First-principles data

stepped Si(001)-(2×1) with rebonded SB steps, H-terminated except at the reaction site, reaction C2H4(g) → C2H4* (addition to dangling bonds; one C atom bonds to each site) at the two atoms of the upper terrace's last dimer (bare Si and bare Si), 4.73 nm² cell
functional: rev-vdW-DF2//r²SCAN+rVV10
remark: r2SCAN+rVV10 missed its lab check on barriers
activation barrier from the adsorbed state: 0.02 eV
E_TS relative to separated reactants: -0.45 eV
reverse barrier height E_b,rev: 1.69 eV

ZB AlN containing 25% magnesium and 12.5% vanadium (cation basis), stress-free, one quasi-random Al30Mg12V6N48 cell
functional: GGA-PBEsol
remark: not checked against measurements
relative energy with respect to the wurtzite phase: 56.8 meV per formula unit

Si–O bond scission in aqueous Si(OSiH3)(OH)2-OH, a molecular model of SiO2, by H2O with the aid of H3PO4, 3 further explicit waters, etchant at 1 mol/L, associative path
functional: B3LYP-D4/C-PCM
remark: this method missed its lab check
increase in Gibbs energy at 25 °C across the pair of points setting the barrier in ωB97M-V: 74.8 kJ mol⁻¹

OH-covered a-HfO2 with 6.7 OH nm⁻², reaction O-H* + TaCl5 → O-TaCl4* + HCl (first ligand exchange), 1.19 nm² cell
functional: r²SCAN+rVV10
remark: one patch of a glass that a learned potential made
bond distance of the new Ta-O bond in the product state: 1.83 angstrom

B(OH)2-OSi(OH)3 + HF reaction in water (B–O cleavage, borosilicate glass cluster model), 6 further explicit waters, etchant at 1 mol/L, associative path
functional: B3LYP-D4/C-PCM
remark: this method missed its lab check
increase in Gibbs energy at 25 °C across the pair of points setting the barrier in ωB97M-V: 34.3 kJ mol⁻¹

amorphous InGaZnO4 with a low mass density of 5.24 g cm⁻³, 16 O atoms (those within 4 Å of the defect) at an O vacancy with one H 2.8 Å away (charge -1; as H on metal; the missing O was bonded to 2 Ga and 2 Zn; the metals nearest to the vacant site are Ga at 1.5 Å, Ga at 1.6 Å, Zn at 2.5 Å, Zn at 2.8 Å and Ga at 3.6 Å)
functional: r²SCAN
remark: not checked against measurements; a learned potential made the glass; metals trap two of the electrons, and in HSE06 such forms are almost never as stable as charge +1; without the cell's charged background, about 0.2 eV higher per unit of positive charge
mean O 1s binding energy shift in the initial-state approximation, relative to the same atoms without the defect: -0.17 eV

formation of PtH(CH3)2(PH2) from Pt(CH3)2 and PH3 by gas-phase oxidative addition
functional: ωB97M-V//ωB97X-D3(BJ)
remark: this method missed its lab check on activation energies; a lower saddle may exist; strong spin-orbit coupling is left out
enthalpy barrier at 298 K with respect to the free reactants on the triplet potential energy surface: 106.6 kJ mol⁻¹

amorphous In-Zn oxide (In:Zn = 1:5), O atom (bonded to 1 In and 3 Zn at 1.95 to 2.16 Å), defect-free, quenched sample 3
functional: HSE06 on r²SCAN geometries
remark: such values missed their lab check; a learned potential made the glass
¹⁷O quadrupolar coupling constant C_Q: 1.34 MHz

SiH3 adsorbed on Mo(321) precovered with 10.8 F per nm², 1.11 nm² cell
functional: optB88-vdW//rev-vdW-DF2
remark: the same calculation in rev-vdW-DF2 missed its lab check on clean surfaces; the layer rearranges into a higher form than its reference, and a lower one may exist
formation energy relative to SiH4(g) and H2(g): -0.64 eV
change in adsorption energy relative to the clean surface (positive = weaker binding): 1.60 eV

defect complex of an oxygen vacancy and an added hydrogen atom near the a-Al2O3/a-SiO2 heterointerface, 2.6 Å into the amorphous Al2O3 from interface 1
functional: HISS
remark: one site in one model; includes a wider rearrangement of the stack; a lower structure may be missing; the passivant doesn't stay bonded at the defect; its depth differs with its charge; not checked against measurements
binding energy with respect to atomic H (positive = exothermic binding) at E_F = E_V of amorphous Al2O3: 5.50 eV
binding energy E_b referenced to an isolated H atom, positive for a bound state, for the Fermi level at the middle of the amorphous Al2O3 band gap: 2.25 eV

w-AlN, pair made of a Hf dopant on an Al site and a Hf dopant on an Al site, charge 0, spin 1, about Cs symmetry, nucleus: N with 2 Al at 1.80 to 1.85 Å and 2 Hf at 2.06 Å, 2.06 Å from the atom with the most spin
functional: r²SCAN on HSE06 geometries
remark: the ground state is unsure; in a test radical the isotropic part was over 25% off the all-electron value
¹⁴N isotropic hyperfine coupling constant: 3.10 MHz
dipolar hyperfine coupling T of ¹⁴N (A∥ = A_iso + 2T): 1.20 MHz

In-Ga-Zn oxide (amorphous, 1:3:2 metal atomic ratio), Zn atom (bonded to 5 O; 3.56 Å from the defect) at interstitial H (charge -1; as H on metal; nearest metals Zn at 1.7 Å, Zn at 1.7 Å, Ga at 2.6 Å, Ga at 3.0 Å and Zn at 3.6 Å)
functional: r²SCAN
remark: such values missed their lab check; a learned potential made the glass; usually not the lowest form at this charge
⁶⁷Zn quadrupole coupling constant (C_Q): -19.4 MHz
EFG tensor asymmetry: 0.83

C2H2 adsorbed on Si-terminated Mo3Si(110) precovered with 11.8 N per nm², 1.35 nm² cell
functional: r²SCAN+rVV10//rev-vdW-DF2
remark: the same calculation in rev-vdW-DF2 missed its lab check on clean surfaces; the surface itself rearranges; the layer rearranges into a higher form than its reference, and a lower one may exist; the layer has a lower arrangement that the search missed; may include a further rebuilding of the surface
adsorption energy, with more negative values meaning stronger binding: -2.45 eV
change in adsorption energy relative to the clean surface (positive = weaker binding): -0.04 eV

bare (-111) surface of monoclinic ZrO2, F atom (bonded to W; F-W 1.85 Å) of intact adsorbed WF6, coverage 0.75 per nm²
functional: HSE06 ΔSCF on r²SCAN+rVV10 geometries
remark: its lab check passed, but had no case like this; at best metastable, as a reacted form is lower; less sure, as electrons probably drifted into a level that the hole pulls down
F 1s binding energy (referenced to the vacuum level of the adsorbate-free surface, calibrated to one measured line): 690.65 eV

Ge at the (11-23)[1-100] symmetric tilt grain boundary in hcp Ru, one solute atom per 0.83 nm²
functional: r²SCAN
remark: not checked against measurements; the host has moments that may be an artifact
surface segregation energy from a substitutional site in bulk Ru, solute at its most stable site on either fracture surface (negative if bound): -2.52 eV

amorphous indium-gallium oxide (2:1 In:Ga), O atom (bonded to 2 In and 1 Ga; 3.77 Å from the defect) at interstitial H (charge -1; as a hydroxyl; nearest metals Ga at 2.5 Å, In at 2.5 Å, In at 2.9 Å, In at 2.9 Å and Ga at 2.9 Å)
functional: r²SCAN
remark: such values missed their lab check; a learned potential made the glass; metals trap two of the electrons, and in HSE06 such forms are almost never as stable as charge +1; includes a lasting rearrangement of the glass
¹⁷O quadrupolar coupling constant C_Q: 5.07 MHz
EFG tensor asymmetry: 0.47

hexagonal TaSi2 in #180, freestanding 1.31-nm-thick (0001)-oriented thin film, 6 atomic layers, 300 K, current along [10-10]
functional: RPBE on rescaled r²SCAN geometries
remark: not checked against measurements
conductance per unit width in the ballistic limit (Fermi energy shifted by -0.2 eV): 9.45 G₀/nm
conductance per unit width in the ballistic limit (Fermi energy shifted by -0.1 eV): 9.30 G₀/nm
conductance per unit width in the ballistic limit (Fermi energy shifted by +0.1 eV): 9.65 G₀/nm
conductance per unit width in the ballistic limit (Fermi energy shifted by +0.2 eV): 9.30 G₀/nm

N vacancy with added O near the interface of SiO2 on Si3N4 (model 2), 0.0 Å into the amorphous Si3N4 from interface 1
functional: HSE
remark: one site in one model; shallow levels aren't counted
stable charge state at the a-Si3N4 VBM: 1 e
defect charge state with the Fermi level at the conduction band edge of amorphous Si3N4: -1 e

outward hopping of C at the Al termination of NiAl(100), 1.5 C atoms/nm², from its most stable site up to 2.15 Å deep to that on the surface
functional: BEEF-vdW on rescaled rev-vdW-DF2 geometries
remark: not checked against measurements; a host atom moved far off its site; metastable, as a structure with a displaced host atom lies lower; a lower minimum on the inner side makes the barrier from there higher; the saddle leads to a state with a displaced host atom; not the effective barrier, as the route passes a lower minimum that would trap the atom
transition-state energy relative to the initial state, excluding zero-point energy: 0.00 eV

an O vacancy near the interface of amorphous Y2O3 on amorphous SiO2, 1.3 Å into the amorphous Y2O3 from interface 1, at a site bonded to 4 Y
functional: TASK
remark: one site in one model; not converged with the cell's size; a lower structure may be missing; the same calculation in HSE06 missed its lab check
(+2/+1) charge transition level above the a-Y2O3 VBM: 3.26 eV

P diffusion in fcc Rh along the Σ3 (112) symmetric tilt grain boundary with tilt axis [1-10]
functional: r²SCAN
remark: this method missed its lab check
energy penalty for substitutional occupancy by P relative to its most stable state there: 0.66 eV
energy of the P–vacancy pair on the Rh lattice sites above the P ground-state configuration there: 1.63 eV
E(P interstitial or interstitialcy) − E(most stable P state there): 0.00 eV

bare C54-TiSi2(001), N atom (in C9H17N2Zr; bonded to 2 C and Zr, and to Ti of the surface) of reacted ZrCp(NMe2)3 (split into C9H17N2Zr (on Si and Ti) and C2H6N (on Ti)), coverage 0.64 per nm²
functional: PBEsol ΔSCF on r²SCAN+rVV10 geometries
remark: its lab check passed, but had no case like this; the thin slab distorts; the surface is metastable, as it has a lower form; other products may be lower
N 1s binding energy (referenced to the Fermi level, calibrated to one measured line): 398.54 eV

amorphous indium-zinc oxide (1:2 In:Zn), hydroxyl's H at interstitial H (charge -1; with two electrons trapped on metals)
functional: LAK on r²SCAN geometries
remark: such values missed their lab check, which had only other elements; a learned potential made the glass; most sites may ionize in a larger cell; most sites include a lasting rearrangement of the glass; most sites are probably less stable than at charge +1
²H nuclear quadrupole coupling constant C_Q (mean absolute value, 29 sites): 0.246 MHz
magnitude of the ²H NQCC C_Q, lowest of 29 sites: 0.134 MHz
max. absolute ²H QCC (C_Q, 29 sites): 0.320 MHz
1σ width of the distribution of ²H quadrupolar coupling (C_Q) magnitudes over 29 sites: 0.049 MHz
absolute ²H quadrupole coupling constant C_Q, averaged over the 5 sites where the attached O is coordinated by 2 In and 1 Zn: 0.205 MHz
absolute ²H quadrupole coupling constant C_Q, averaged over the 4 sites where the attached O is coordinated by 1 In and 1 Zn: 0.260 MHz

(101) surface of α-cristobalite SiO2 with 4.9 Q³ silanols/nm², band of the Si-O stretch of O bonded to Hf and Si (mixed with the Hf-O stretch of O bonded to Hf and Si; one mode per cell) at the reacting site before the step O-HfCl3* + H2O2 → O-HfCl2(OOH)* + HCl (earlier: HfCl4 binds at O-H and loses Cl as HCl), 1.6 nm² cell
functional: GGA-PBEsol
remark: such values missed their lab check in r2SCAN+rVV10
harm. freq.: 1009 cm^-1

hexagonal BN, pair made of N on the B site and a Be dopant on a B site, at the measured lattice, charge 0, spin 1/2, about Cs symmetry
functional: HSE
net unpaired spin on all boron atoms combined: 0.11 electrons
net unpaired spin on all beryllium atoms combined: 0.01 electrons
net unpaired spin on all nitrogen atoms combined: 0.88 electrons

Al(CH3)I* → AlI* + CH3* on the Al/Cu-terminated θ-CuAl2(101) surface
functional: RPBE//rev-vdW-DF2
remark: this method puts whole depositions too far uphill
ΔE_rxn (species adsorbed separately): 0.02 eV

AlCl3* → AlCl2* + Cl* on F-precovered Al/Rh-terminated RhAl(110) (11.9 F/nm²), 1.01 nm² cell
functional: r²SCAN+rVV10//rev-vdW-DF2
remark: the same calculation in rev-vdW-DF2 missed its lab check on clean surfaces' barriers; the surface itself rearranges; counts from the reactant's rearranged layer; may include a further rebuilding of the surface; any barrier to entering the layer is left out
transition-state energy relative to the gas-phase reactant: -1.96 eV

amorphous indium-gallium oxide (1:1 In:Ga), O atom (bonded to 3 In and 1 Ga; 3.43 Å from the defect) at interstitial H (charge +1; as a hydroxyl; nearest metals Ga at 2.5 Å, In at 2.7 Å, In at 2.7 Å, Ga at 2.8 Å and In at 3.1 Å)
functional: HSE06 on r²SCAN geometries
remark: such values missed their lab check; a learned potential made the glass; the sign means little, as η is near 1
¹⁷O quadrupolar coupling constant C_Q: -2.32 MHz

wurtzite ZnO, C dopant on an O site, net spin 3 μB at charge +1 and 2 μB at charge 0
functional: HSE06 + one-dimensional multiphonon theory
remark: one charge is never the lowest (negative U); from an extrapolated curve; other routes probably dominate; depends on where the coupling is taken; such values missed their lab check badly, and real capture can be far faster
σ_n (direct multiphonon, 300 K, q = +1): 3.3e-17 cm²
σ_n (direct multiphonon, 150 K, q = +1): 3.8e-17 cm²
σ_n (direct multiphonon, 450 K, q = +1): 3e-17 cm²
electron trapping coefficient at 300 K via direct multiphonon emission, trap charge state +1 prior to capture: 7.8e-10 cm³/s
thermal activation energy of σ_n near 300 K, electron capture at q = +1: 0.00 eV

2-atom Au cluster on TiN(111) capped by 1 ML F occupying the N sites of the following layer, lowest heaped or upright form
functional: r²SCAN+rVV10
remark: an idealized termination
minimum Au–Au distance within the cluster: 2.46 angstrom
d_min(F_surf): 2.33 angstrom
sum of the Bader charges of the cluster atoms: -0.01 e
sum of the Hirshfeld spin moments of the cluster atoms: 0.0 μ_B
adhesion energy relative to the free cluster frozen in its supported geometry (positive = bound): 0.51 eV

amorphous Ga-Zn oxide (Ga:Zn = 1:2), Zn atom (neighbours O at 1.91, 1.97, 1.98 and 2.04 Å; nearest metal Zn at 2.77 Å; 3.56 Å from the defect) at interstitial H (charge +1; as a hydroxyl; nearest metals Ga at 2.5 Å, Zn at 2.6 Å, Zn at 2.7 Å, Ga at 2.8 Å and Zn at 3.0 Å)
functional: HSE06 ΔSCF on r²SCAN geometries
remark: not checked against measurements; a learned potential made the glass; includes a lasting rearrangement of the glass; without the cell's charged background, about 0.2 eV higher per unit of positive charge
E_B(Zn 2p) − ⟨E_B(Zn 2p, defect-free film)⟩: -0.23 eV

SiH3Cl adsorbed on a MnP-type RhSi(011) slab (axes b < a < c), Si-terminated and precovered with 12.6 Si per nm², 1.58 nm² cell
functional: rev-vdW-DF2
remark: the search may have missed a lower arrangement of the layer
intra-adsorbate Si–H bond length: 1.49 angstrom
intra-adsorbate Si–Cl bond length: 2.08 angstrom